reaction MoH2Cp2(g) + 10 O2(g) → Mo(s) + 10 CO2(g) + 6 H2(g) by optB88-vdW//rev-vdW-DF2 (remark: this method missed its lab check, putting depositions too far uphill) => electronic reaction energy -40.76 eV, reaction free energy with each gas at 1 bar (200 °C) -44.01 eV, reaction free energy with each gas at 1 bar (300 °C) -44.56 eV, reaction free energy with each gas at 1 bar (400 °C) -45.13 eV
reaction Ni(iPr-amd)2(g) + Al(CH3)3(g) → NiAl(s) + 2 CH3CH(CH3)NC(CH3)NC(CH3)CH3(g) + 3/2 C2H4(g) + 5/2 H2(g), iPr-amd: N,N'-diisopropylacetamidinate by RPBE//rev-vdW-DF2 (remark: this method missed its lab check, putting depositions too far uphill) => electronic reaction energy 0.35 eV, reaction free energy with each gas at 1 bar (200 °C) -2.83 eV, reaction free energy with each gas at 1 bar (300 °C) -3.37 eV, reaction free energy with each gas at 1 bar (400 °C) -3.92 eV
reaction 2 Ni(iPr-dad)2(g) + SiCl4(g) → Ni2Si(s) + 2 iPr-dad(g) + 6 C2H4(g) + 4 HCN(g) + 4 HCl(g), iPr-dad: 1,4-diisopropyl-1,4-diazabutadiene by RPBE//rev-vdW-DF2 (remark: this method missed its lab check, putting depositions too far uphill) => electronic reaction energy 8.75 eV, reaction free energy with each gas at 1 bar (200 °C) -2.94 eV, reaction free energy with each gas at 1 bar (300 °C) -5.09 eV, reaction free energy with each gas at 1 bar (400 °C) -7.24 eV
reaction CoCp(CO)2(g) + 2 SiH2Cl2(g) → CoSi2(s) + 5/2 C2H2(g) + 2 CO(g) + 4 HCl(g) by RPBE//rev-vdW-DF2 (remark: this method missed its lab check, putting depositions too far uphill) => electronic reaction energy 7.92 eV, reaction free energy with each gas at 1 bar (200 °C) 3.80 eV, reaction free energy with each gas at 1 bar (300 °C) 3.03 eV, reaction free energy with each gas at 1 bar (400 °C) 2.25 eV
reaction 1/2 [RuF5]2(g) + 7/4 Si2H6(g) → RuSi(s) + 5/2 SiH2F2(g) + 11/4 H2(g) by optB88-vdW//rev-vdW-DF2 (remark: this method missed its lab check, putting depositions too far uphill) => electronic reaction energy -10.90 eV, reaction free energy with each gas at 1 bar (200 °C) -12.64 eV, reaction free energy with each gas at 1 bar (300 °C) -12.98 eV, reaction free energy with each gas at 1 bar (400 °C) -13.32 eV
conversion of TiBr4(g) + 2 SiHCl3(g) + 4 H2(g) into TiSi2(s) + 4 HBr(g) + 6 HCl(g) by r2SCAN+rVV10//rev-vdW-DF2 (remark: this method missed its lab check, putting depositions too far uphill) => electronic reaction energy 8.21 eV, reaction free energy with each gas at 1 bar (200 °C) 6.12 eV, reaction free energy with each gas at 1 bar (300 °C) 5.71 eV, reaction free energy with each gas at 1 bar (400 °C) 5.29 eV
reaction Ir(EtCp)(cod)(g) + AlH3(N(CH3)3)(g) → IrAl(s) + cyclo[C(CHCH3)CHCHCHCH](g) + N(CH3)3(g) + 4 C2H4(g), cod: 1,5-cyclooctadiene by RPBE//rev-vdW-DF2 (remark: this method missed its lab check, putting depositions too far uphill) => electronic reaction energy -0.99 eV, reaction free energy with each gas at 1 bar (200 °C) -4.52 eV, reaction free energy with each gas at 1 bar (300 °C) -5.22 eV, reaction free energy with each gas at 1 bar (400 °C) -5.92 eV
reaction 12 HfCpCl3(g) + 4 NH3(g) → Hf3N4(s) + 9 HfCl4(g) + 12 CpH(g) by r2SCAN+rVV10//rev-vdW-DF2 (remark: this method missed its lab check, putting depositions too far uphill) => electronic reaction energy 9.67 eV, reaction free energy with each gas at 1 bar (200 °C) 5.49 eV, reaction free energy with each gas at 1 bar (300 °C) 4.80 eV, reaction free energy with each gas at 1 bar (400 °C) 4.15 eV
the reaction Co(Me-amd)2(g) → Co(s) + 2 C2H4(g) + 4 HCN(g) + 3 H2(g), Me-amd: N,N'-dimethylacetamidinate by RPBE//rev-vdW-DF2 (remark: this method missed its lab check, putting depositions too far uphill) => electronic reaction energy 5.41 eV, reaction free energy with each gas at 1 bar (200 °C) -1.05 eV, reaction free energy with each gas at 1 bar (300 °C) -2.17 eV, reaction free energy with each gas at 1 bar (400 °C) -3.29 eV
reaction WH2Cp2(g) → W(s) + 5/3 CHCCHCHCCH(g) + 8/3 H2(g) by rev-vdW-DF2 (remark: this method missed its lab check, putting depositions too far uphill) => electronic reaction energy 6.84 eV, reaction free energy with each gas at 1 bar (200 °C) 3.58 eV, reaction free energy with each gas at 1 bar (300 °C) 3.01 eV, reaction free energy with each gas at 1 bar (400 °C) 2.43 eV
reaction Ni(tmeda)Cl2(g) + H2O(g) → Ni(s) + tmeda(g) + 1/2 O2(g) + 2 HCl(g), tmeda: tetramethylethylenediamine by optB88-vdW//rev-vdW-DF2 (remark: this method missed its lab check, putting depositions too far uphill) => electronic reaction energy 3.22 eV, reaction free energy with each gas at 1 bar (200 °C) 1.79 eV, reaction free energy with each gas at 1 bar (300 °C) 1.55 eV, reaction free energy with each gas at 1 bar (400 °C) 1.32 eV
reaction Mo((CH3)3CN)2(N(CH3)2)2(g) + 2/3 Si3H8(g) → MoSi2(s) + 2 (CH3)3CNH2(g) + 2 CH3NCH2(g) + 5/3 H2(g) by rev-vdW-DF2 (remark: this method missed its lab check, putting depositions too far uphill) => electronic reaction energy -1.02 eV, reaction free energy with each gas at 1 bar (200 °C) -3.49 eV, reaction free energy with each gas at 1 bar (300 °C) -3.99 eV, reaction free energy with each gas at 1 bar (400 °C) -4.48 eV
reaction Sc(Me-amd)3(g) + SiH3N(CH3)2(g) → ScSi(s) + CH3NCH2(g) + 3 C2H4(g) + 6 HCN(g) + 13/2 H2(g), Me-amd: N,N'-dimethylacetamidinate by RPBE//rev-vdW-DF2 (remark: this method missed its lab check, putting depositions too far uphill) => electronic reaction energy 13.12 eV, reaction free energy with each gas at 1 bar (200 °C) 1.48 eV, reaction free energy with each gas at 1 bar (300 °C) -0.55 eV, reaction free energy with each gas at 1 bar (400 °C) -2.59 eV
reaction 1/2 [Cu(iPr-amd)]2(g) + 1/2 Al(C2H5)3(g) → Cu(s) + 1/2 Al(iPr-amd)(C2H5)2(g) + 1/2 HiPr-amd(g) + 1/2 C2H4(g), HiPr-amd: N,N'-diisopropylacetamidine, iPr-amd: N,N'-diisopropylacetamidinate by optB88-vdW//rev-vdW-DF2 (remark: this method missed its lab check, putting depositions too far uphill) => electronic reaction energy -0.92 eV, reaction free energy with each gas at 1 bar (200 °C) -1.34 eV, reaction free energy with each gas at 1 bar (300 °C) -1.43 eV, reaction free energy with each gas at 1 bar (400 °C) -1.51 eV
reaction Ir(hfac)(CO)2(g) → Ir(s) + 15/4 C(s) + 5/4 CF4(g) + 2 CO2(g) + HF(g), hfac: hexafluoroacetylacetonate by rev-vdW-DF2 (remark: this method missed its lab check, putting depositions too far uphill) => electronic reaction energy -3.37 eV, reaction free energy with each gas at 1 bar (200 °C) -5.46 eV, reaction free energy with each gas at 1 bar (300 °C) -5.87 eV, reaction free energy with each gas at 1 bar (400 °C) -6.27 eV
the reaction Zr(N(CH3)2)3Cp(g) + 2/3 Si3H8(g) → ZrSi2(s) + 3 CH3NCH2(g) + 5/2 C2H4(g) + 5/3 H2(g) by r2SCAN+rVV10//rev-vdW-DF2 (remark: this method missed its lab check, putting depositions too far uphill) => electronic reaction energy 4.04 eV, reaction free energy with each gas at 1 bar (200 °C) 0.08 eV, reaction free energy with each gas at 1 bar (300 °C) -0.69 eV, reaction free energy with each gas at 1 bar (400 °C) -1.45 eV
reaction 103/5 CuAl(s) + Cu(hfac)(vtms)(g) → 12/5 Cu9Al4(s) + 2/3 Al2O3(s) + 23/12 Al4C3(s) + 2 AlF3(s) + SiC(s) + 13/4 CH4(g), hfac: hexafluoroacetylacetonate, vtms: vinyltrimethylsilane, SiC5H12 by optB88-vdW//rev-vdW-DF2 (remark: this method missed its lab check, putting depositions too far uphill) => electronic reaction energy -27.76 eV, reaction free energy with each gas at 1 bar (200 °C) -28.33 eV, reaction free energy with each gas at 1 bar (300 °C) -28.38 eV, reaction free energy with each gas at 1 bar (400 °C) -28.45 eV
reaction 9 W(s) + WH2Cp2(g) → 10 WC(s) + 6 H2(g) by optB88-vdW//rev-vdW-DF2 (remark: this method missed its lab check, putting depositions too far uphill) => electronic reaction energy -6.27 eV, reaction free energy with each gas at 1 bar (200 °C) -9.92 eV, reaction free energy with each gas at 1 bar (300 °C) -10.41 eV, reaction free energy with each gas at 1 bar (400 °C) -10.90 eV
reaction 2 MoCl5(g) + 5/2 N2H4(g) → Mo2N(s) + 2 N2(g) + 10 HCl(g) by r2SCAN+rVV10//rev-vdW-DF2 (remark: this method missed its lab check, putting depositions too far uphill) => electronic reaction energy 0.28 eV, reaction free energy with each gas at 1 bar (200 °C) -5.54 eV, reaction free energy with each gas at 1 bar (300 °C) -6.50 eV, reaction free energy with each gas at 1 bar (400 °C) -7.48 eV
reaction 2 Al(CH3CH(CH2)CH3)3(g) + 1/2 [Cu(iPr-amd)]2(g) → CuAl(s) + Al(CH3CH(CH2)CH3)2(iPr-amd)(g) + 4 CH3C(CH2)CH3(g) + 2 H2(g), iPr-amd: N,N'-diisopropylacetamidinate by RPBE//rev-vdW-DF2 (remark: this method missed its lab check, putting depositions too far uphill) => electronic reaction energy -0.30 eV, reaction free energy with each gas at 1 bar (200 °C) -3.98 eV, reaction free energy with each gas at 1 bar (300 °C) -4.63 eV, reaction free energy with each gas at 1 bar (400 °C) -5.28 eV
balanced reaction 5 Ti(C6H6)2 + 9 SiH2I2 → Ti5Si3 + 10 C6H6 + 6 SiHI3 + 6 H2 (solid Ti5Si3, all other species gaseous) by optB88-vdW//rev-vdW-DF2 (remark: this method missed its lab check, putting depositions too far uphill) => electronic reaction energy -6.18 eV, reaction free energy with each gas at 1 bar (200 °C) -10.59 eV, reaction free energy with each gas at 1 bar (300 °C) -11.49 eV, reaction free energy with each gas at 1 bar (400 °C) -12.39 eV
reaction TaH3Cp2(g) + 6 SiH2I2(g) → TaSi2(s) + cyclo[CH(SiH3)CHCHCHCH](g) + 3 SiI4(g) + 5/3 CH3CCH(g) + 31/6 H2(g) by RPBE//rev-vdW-DF2 (remark: this method missed its lab check, putting depositions too far uphill) => electronic reaction energy 1.67 eV, reaction free energy with each gas at 1 bar (200 °C) -0.50 eV, reaction free energy with each gas at 1 bar (300 °C) -0.93 eV, reaction free energy with each gas at 1 bar (400 °C) -1.36 eV
reaction Ni(EtCp)2(g) + Si2H6(g) → NiSi2(s) + EtCpH(g) + cyclo[C(CHCH3)CHCHCHCH](g) + 3 H2(g), EtCpH: 1-ethylcyclopentadiene by rev-vdW-DF2 (remark: this method missed its lab check, putting depositions too far uphill) => electronic reaction energy -1.28 eV, reaction free energy with each gas at 1 bar (200 °C) -3.12 eV, reaction free energy with each gas at 1 bar (300 °C) -3.46 eV, reaction free energy with each gas at 1 bar (400 °C) -3.81 eV
reaction Hf(CH3)2Cp2(g) + SiH4(g) → HfSi(s) + 2 CpH(g) + 1/2 C2H4(g) + H2(g) + CH4(g) by optB88-vdW//rev-vdW-DF2 (remark: this method missed its lab check, putting depositions too far uphill) => electronic reaction energy 0.69 eV, reaction free energy with each gas at 1 bar (200 °C) -0.86 eV, reaction free energy with each gas at 1 bar (300 °C) -1.19 eV, reaction free energy with each gas at 1 bar (400 °C) -1.51 eV
gas–solid reaction 2 Zr[N(CH3)2]4(g) + 3 Al(CH3)3(g) ⟶ Zr2Al3(s) + 8 CH3NCH2(g) + 4 H2(g) + 9 CH3(g) by RPBE//rev-vdW-DF2 (remark: this method missed its lab check, putting depositions too far uphill) => electronic reaction energy 23.75 eV, reaction free energy with each gas at 1 bar (200 °C) 11.40 eV, reaction free energy with each gas at 1 bar (300 °C) 9.25 eV, reaction free energy with each gas at 1 bar (400 °C) 7.11 eV
the reaction Co(tmeda)Cl2(g) + 5/2 Al(CH3)2Cl(g) → CoAl(s) + 3/2 AlCl3(g) + 9/2 C2H2(g) + 2 HCN(g) + 10 H2(g), tmeda: tetramethylethylenediamine by optB88-vdW//rev-vdW-DF2 (remark: this method missed its lab check, putting depositions too far uphill) => electronic reaction energy 15.33 eV, reaction free energy with each gas at 1 bar (200 °C) 3.93 eV, reaction free energy with each gas at 1 bar (300 °C) 2.06 eV, reaction free energy with each gas at 1 bar (400 °C) 0.17 eV
the reaction Ti(N(CH3)2)3Cp(g) + 6 H2(g) → Ti(s) + 3 HCN(g) + 8 CH4(g) by RPBE//rev-vdW-DF2 (remark: this method missed its lab check, putting depositions too far uphill) => electronic reaction energy -2.22 eV, reaction free energy with each gas at 1 bar (200 °C) -5.24 eV, reaction free energy with each gas at 1 bar (300 °C) -5.95 eV, reaction free energy with each gas at 1 bar (400 °C) -6.62 eV
the reaction 2 Ru(Me-amd)2(CO)2(g) + 3 SiH4(g) → Ru2Si3(s) + 4 CH3NCCH2(g) + 2 C2H4(g) + 4 CO(g) + 4 H2(g) + 4 NH3(g), Me-amd: N,N'-dimethylacetamidinate by optB88-vdW//rev-vdW-DF2 (remark: this method missed its lab check, putting depositions too far uphill) => electronic reaction energy 6.79 eV, reaction free energy with each gas at 1 bar (200 °C) -2.88 eV, reaction free energy with each gas at 1 bar (300 °C) -4.74 eV, reaction free energy with each gas at 1 bar (400 °C) -6.61 eV
the reaction Rh(EtCp)(CO)2(g) + 5/14 CH3CH(CH3)OH(g) → Rh(s) + 5/7 cyclo[C(CHCH3)CHCHCHCH](g) + 5/14 CH3C(CH2)OH(g) + 2 CH2CO(g) by optB88-vdW//rev-vdW-DF2 (remark: this method missed its lab check, putting depositions too far uphill) => electronic reaction energy 2.81 eV, reaction free energy with each gas at 1 bar (200 °C) 1.23 eV, reaction free energy with each gas at 1 bar (300 °C) 0.95 eV, reaction free energy with each gas at 1 bar (400 °C) 0.66 eV
reaction TiF4(g) + 7/3 (CH3)2NNH2(g) → TiN(s) + 7/3 CH3NCH2(g) + 1/6 N2(g) + NH3(g) + 4 HF(g) by optB88-vdW//rev-vdW-DF2 (remark: this method missed its lab check, putting depositions too far uphill) => electronic reaction energy 2.38 eV, reaction free energy with each gas at 1 bar (200 °C) -0.84 eV, reaction free energy with each gas at 1 bar (300 °C) -1.43 eV, reaction free energy with each gas at 1 bar (400 °C) -2.02 eV
the reaction 3 Al(C2H5)3(g) + 2 NiCp(NO)(g) → Ni2Al3(s) + 2 CH2CHCHCH2(g) + 6 C2H4(g) + 3 C2H6(g) + 2 CO(g) + 1/2 H2(g) + N2(g) by optB88-vdW//rev-vdW-DF2 (remark: this method missed its lab check, putting depositions too far uphill) => electronic reaction energy -1.84 eV, reaction free energy with each gas at 1 bar (200 °C) -8.61 eV, reaction free energy with each gas at 1 bar (300 °C) -9.90 eV, reaction free energy with each gas at 1 bar (400 °C) -11.17 eV
reaction Sc(Me-amd)Cp2(g) + 4 Al(CH3)3(g) → Al3Sc(s) + AlCp(g) + 19/2 C2H4(g) + 2 HCN(g) + 5 H2(g), Me-amd: N,N'-dimethylacetamidinate by optB88-vdW//rev-vdW-DF2 (remark: this method missed its lab check, putting depositions too far uphill) => electronic reaction energy 13.38 eV, reaction free energy with each gas at 1 bar (200 °C) 4.96 eV, reaction free energy with each gas at 1 bar (300 °C) 3.46 eV, reaction free energy with each gas at 1 bar (400 °C) 1.97 eV